DFT results

Formula & Symmetry & Functional & Result \\
\hline
CoNiK₂F₆ & P4/mmm, No. 123 & a test of r²SCAN+U's magnetic order (no splitting calculated) & HSE06 mean altermagnetic band splitting 0.000 eV \\
CrLiPO₄ & Pnma, No. 62 & HSE & formation enthalpy -2.3 eV per atom \\
HfPtBe & P63/mmc & r²SCAN & formation enthalpy -0.8 eV per atom \\
LaGaSb2 & C2221 & GGA-PBE & calculated density 6.66 g cm⁻³; energy relative to the most stable decomposition products 18 meV per atom; E_coh 3.76 eV per atom; DOS at EF 0.28 per eV per atom \\